Simulation summary

formula, space group, case, functional, remark, effective mass of electrons [m_e]
KAg3ZrSe4, P-43m, -, DFT-PBEsol, -, 0.26
monoclinic ordered Mg2SeI1.5Br0.5, "Cm, no. 8", -, rVV10, doubtful, 0.38
chalcopyrite LiAlTe2, -, -, DFT-PBEsol, -, 0.38
MgAl2Se4, R-3m, "sheet, 1 layer", HSE06+D3, -, 0.18
tetragonal LiAlS2, "I-42d, no. 122", -, DFT-PBEsol, -, 0.43
monoclinic ordered GaSe0.75S0.25, "C2/m, no. 12", -, r2SCAN+rVV10, doubtful, 0.21
SnZnSSe, P3m1, "sheet, 2 layers", r2SCAN+rVV10, doubtful, 0.58
Au2Al2STe3, P1, -, DFT-PBEsol, -, 0.34
orthorhombic NbVO5, "Pmn2_1, no. 31", -, r2SCAN+D3(BJ), -, 1.59
rhombohedral SiP, "R3m, no. 160", -, DFT-r2SCAN, -, 0.31
Ag2SnFCl5, I4mm, -, DFT-PBEsol, -, 0.46
monoclinic InGaSe3, "Cc, no. 9", -, MGGAC, -, 0.22
rhombohedral ordered Ga0.4Al0.6P0.2As0.8, "R3m, no. 160", -, SCAN+rVV10, -, 0.14
monoclinic ordered Hf0.5Zr0.5S1.5Se0.5, "C2/m, no. 12", "free-standing 2D crystal, 2-layer stack", rVV10, -, 0.40
rhombohedral ordered Zn0.5Cd0.5SnO3, "R3, no. 146", -, DFT-PBEsol, -, 0.17
hexagonal TeAsCl, "P6_3mc, no. 186", -, r2SCAN+D3(BJ), -, 0.21
Cd2SPo, I-42d, -, DFT-r2SCAN, -, 0.05
1T-HfSe2, -, "free-standing 2D crystal, 4-layer stack", rev-vdW-DF2, -, 0.34
monoclinic Ba2LuScAu2Te6, "C2/m, no. 12", -, AM05, -, 0.85
AsSCl, P3m1, -, r2SCAN+D3(BJ), -, 0.50
monoclinic Tl2HfSe3, "P2_1/m, no. 11", "free-standing 2D crystal, 2-layer stack", DFT-HSE06, doubtful, 0.48
Cs2PtF4Cl2, I4/mmm, -, DFT-r2SCAN, -, 0.87
Mg2CdHgSe4, I-4, -, HLE17, -, 0.21
monoclinic ordered In0.25Al0.25Ga0.5P0.75As0.25, "Pm, no. 6", -, mBEEF, -, 0.12
monoclinic Mo3S2SeTe3, "Cm, no. 8", -, DFT (LDA), -, 0.60
orthorhombic ordered PbS0.4Se0.6, "Immm, no. 71", -, DFT (LDA), doubtful, 0.13
orthorhombic La2TaN3O, "Immm, no. 71", -, DFT-r2SCAN, doubtful, 0.31
trigonal Y2ScAg3S6, "P31m, no. 157", -, SCAN+rVV10, doubtful, 1.06
monoclinic ordered NaLiMg0.5Zn0.5Te2, "Cm, no. 8", -, DFT-PBEsol, -, 0.16
monoclinic H2Al2TeSeO10, "C2, no. 5", -, SCAN+rVV10, -, 0.58
triclinic Mg3BeCd2Se6, "P1, no. 1", -, DFT-r2SCAN, -, 0.19
monoclinic ordered AgInTe0.5Se1.5, "C2, no. 5", -, DFT-r2SCAN, -, 0.06